Simulation summary

r2SCAN+rVV10 gives Fm-3m Au(100) on R-3m NaHoS2(10-14), fit 2 a shortest distance across of 2.57 Å and an interface dipole of 1.37 eV. r2SCAN+rVV10 predicts that R32 Ni3S2(10-11) on Pnnm FeSe2(101) has a shortest distance across of 2.24 Å and an interface dipole of 0.118 eV. r2SCAN+rVV10 gives I41/amd Sn(101) on P-3m1 Pd3P2S8(0001) a shortest distance across of 3.24 Å and an interface dipole of -0.750 eV. r2SCAN+rVV10 gives Fm-3m CaTe(100) on P41212 SiO2(001) a shortest distance across of 2.23 Å. r2SCAN+rVV10 gives a tetragonal Ba<sub>2</sub>SnO<sub>4</sub>(001)/cubic C(100) junction a shortest distance across of 2.99 Å. r2SCAN+rVV10 predicts that Fm-3m TiN(100) on I41/amd YPO4(110) has a shortest distance across of 2.21 Å and an interface dipole of -0.462 eV. r2SCAN+rVV10 gives Pm-3n V3Sb(110) on Pnma Sb2Se3(100) a shortest distance across of 2.40 Å and an interface dipole of -0.984 eV. r2SCAN+rVV10 gives an orthorhombic Mo<sub>2</sub>C(101)/tetragonal Zr<sub>3</sub>GeO<sub>8</sub>(101) junction a shortest distance across of 2.02 Å and an interface dipole of 0.613 eV. r2SCAN+rVV10 gives a monoclinic TaSe<sub>3</sub>(001)/trigonal HfSe<sub>2</sub>(0001) junction a shortest distance across of 3.37 Å and an interface dipole of 0.0456 eV. r2SCAN+rVV10 predicts that a cubic Ta(110)/rhombohedral LiTaO<sub>3</sub>(11-20) junction has a shortest distance across of 2.08 Å and an interface dipole of 0.865 eV. r2SCAN+rVV10 predicts that Fd-3m C(111) on P-3m1 ZrSe2(0001) has a shortest distance across of 1.99 Å. r2SCAN+rVV10 predicts that Pnma CaMnO3(001) on R3c BiAlO3(11-20) has a shortest distance across of 1.87 Å and an interface dipole of -0.970 eV. r2SCAN+rVV10 gives a cubic Pt(110)/rhombohedral NaErS<sub>2</sub>(0001) junction, lattice match 3 a shortest distance across of 2.51 Å and an interface dipole of 3.69 eV. r2SCAN+rVV10 predicts that P6/mmm LaGa2(0001) on Pm-3m LaAlO3(110) has a shortest distance across of 2.50 Å and an interface dipole of 0.461 eV. r2SCAN+rVV10 predicts that a monoclinic MoTe<sub>2</sub>(001)/orthorhombic Ag<sub>3</sub>PS<sub>4</sub>(110) junction has a shortest distance across of 2.84 Å and an interface dipole of -0.748 eV. r2SCAN+rVV10 gives an orthorhombic TaVO<sub>5</sub>(010)/cubic Si(111) junction, lattice match 2 a shortest distance across of 1.67 Å. r2SCAN+rVV10 predicts that a hexagonal Mg(10-10)/cubic Cu<sub>2</sub>O(111) junction has a shortest distance across of 2.08 Å and an interface dipole of -0.391 eV. r2SCAN+rVV10 gives a cubic V(110)/tetragonal AlInAs<sub>2</sub>(100) [zincblende (110)] junction a shortest distance across of 2.49 Å and an interface dipole of 0.721 eV. r2SCAN+rVV10 gives a cubic Cu(100)/tetragonal BaTe<sub>3</sub>(001) junction a shortest distance across of 2.50 Å and an interface dipole of -0.515 eV. r2SCAN+rVV10 predicts that Fm-3m Pt(110) on P63/mmc YSF(0001), fit 3 has a shortest distance across of 2.20 Å and an interface dipole of -1.40 eV. r2SCAN+rVV10 predicts that Fm-3m KBr(100) on I41/a BaAu2O4(112) has a shortest distance across of 2.47 Å and an interface dipole of -0.931 eV. r2SCAN+rVV10 predicts that a hexagonal Ti(0001)/trigonal Ge<sub>2</sub>Sb<sub>2</sub>Te<sub>5</sub>(0001) junction has a shortest distance across of 2.57 Å and an interface dipole of 0.516 eV. r2SCAN+rVV10 gives an orthorhombic NiSi(001)/rhombohedral Ge<sub>4</sub>As<sub>2</sub>Te<sub>7</sub>(0001) junction a shortest distance across of 2.52 Å and an interface dipole of 0.207 eV. r2SCAN+rVV10 gives an orthorhombic NiSi(011)/orthorhombic Cu<sub>2</sub>HgSiS<sub>4</sub>(010) junction, lattice match 2 a shortest distance across of 2.26 Å and an interface dipole of 0.169 eV. r2SCAN+rVV10 gives a cubic Mo<sub>3</sub>Ga(110)/orthorhombic AlTaO<sub>4</sub>(010) junction a shortest distance across of 2.04 Å and an interface dipole of 0.654 eV. r2SCAN+rVV10 gives a cubic K(110)/rhombohedral LaAlO<sub>3</sub>(11-20) junction a shortest distance across of 2.58 Å and an interface dipole of -0.423 eV. r2SCAN+rVV10 gives Fm-3m Cu(111) on R3m InSe(0001) a shortest distance across of 2.42 Å and an interface dipole of 0.272 eV. r2SCAN+rVV10 gives Im-3m W(100) on I-42d SiO2(110), fit 2 a shortest distance across of 1.98 Å. r2SCAN+rVV10 predicts that a hexagonal NbSi<sub>2</sub>(10-10)/tetragonal MnF<sub>2</sub>(100) junction has a shortest distance across of 1.81 Å and an interface dipole of -1.23 eV. r2SCAN+rVV10 predicts that a cubic Ag(110)/orthorhombic Al<sub>2</sub>TiO<sub>5</sub>(010) junction has a shortest distance across of 2.26 Å and an interface dipole of -0.519 eV. r2SCAN+rVV10 predicts that a cubic NiAl(110)/cubic La<sub>2</sub>O<sub>3</sub>(110) junction has a shortest distance across of 1.85 Å and an interface dipole of 3.51 eV. r2SCAN+rVV10 predicts that a cubic Al(100)/tetragonal SrMoO<sub>4</sub>(001) junction has a shortest distance across of 1.83 Å and an interface dipole of 0.912 eV.